Calculated properties

Calculations on GeSiO₄ (Cmmm) ((001)-plane biaxial strain: -0.75%) with rigid-ion Morse (force field) (remark: without LO-TO splitting) yield a highest-frequency Γ mode without LO–TO splitting of 1017 cm-1.

Calculations on ZnMgSeTe (P3m1) with DFT-PBE yield a CBM effective mass of 0.10 m₀.

With DFT-PBEsol, we obtain for NaLi2F3 (P2/m) (+1% biaxial strain in the (010) plane) a strain energy per atom of 0.427 meV atom⁻¹ and a mean in-plane stress σ∥ (positive = tensile) of 1.255 GPa.

With DFT-PBE, we obtain for Mn₃Co₃Ga₂N₂ (Pmmm) an average DOS within approximately ±0.2 eV of the Fermi level of 0.858 states/eV per atom, a spin polarisation of the electronic states near the Fermi level of -1.19 % and a maximum local spin moment of 1.240 μ_B.

With DFT-HSE06, we obtain for Ni₂AsBr (P-6m2) a calculated band-gap energy of 0.00 eV.

Calculations on Na3Li3Sb2 (P3m1) (on the lattice of Na3Li3As2) with DFT-PBE yield a ⟨dNN⟩ of 2.764 Å and an average Sb-site bond length (11 nearest neighbors) of 2.986 Å.

With PBE+D3(BJ), we obtain for Ga₄TeSeS₂ (P3m1) (+2% [1-100] uniaxial strain, lateral dimensions fixed) a strain energy per atom of 2.539 meV atom⁻¹ and an applied uniaxial stress (σ > 0 for tension) of 1.768 GPa.

With SevenNet-l3i5+D3(BJ) (machine-learned potential), we obtain for Al₄TeSe₂S (P3m1) (uniaxially strained by +0.8% along [1-100]) a volume per atom of 26.0 Å^3/atom.

With DFT-PBE, we obtain for Mn₂SSe (R-3m) a magnetic moment per atom of 0.00 Bohr magnetons per atom.

Calculations on Fe₅Pt₂Ni₄Ag (Pmm2) (applied [010]–[001] shear of +1.5%) with DFT-PBEsol yield a magnetic moment per atom of 1.38 Bohr magnetons per atom.

With SCAN, we obtain for Ba₂ZrTiO₆ (I4mm) (constrained to the Pb₂ZrTiO₆ lattice) a calculated minimum direct energy gap of 2.840 eV.

With MACE-MPA-0+D3(BJ) (machine-learned potential), we obtain for In₃GaAs₂Bi₂ (P-4m2) a lowest zone-center optical phonon frequency (negative if imaginary) of 34.51 cm-1.

Calculations on BaSrRu2O6 (Amm2) (+2.4% biaxial strain in the (001) plane, other dimensions held) with MACE-MPA-0 (machine-learned potential) yield a strain energy per atom of 15.85 meV atom⁻¹ and a mean in-plane stress σ∥ (positive = tensile) of 7.650 GPa.

With DFT-PBEsol, we obtain for HfZrVS₆ (P3m1) an E_f of -1.07 eV per atom.

Calculations on Li8TiO6 (P63cm) with DFT (LDA) yield a calculated band-gap energy of 4.23 eV.

Calculations on LiAg₂Al (P4/mmm) (ε_biax = +1.5% in the (001) plane, all other strains zero) with BLYP yield a calculated band-gap energy of 0.00 eV.